Computed values

When an YCu2As2(11-20) slab (#164) (d_slab = 4.0 Å) is calculated with r2SCAN, the average distance from each atom to its closest neighbor is 2.451 Å, the film thickness t from the outermost nuclear positions is 2.267 Å and the minimum distance between any two atoms is 2.364 Å.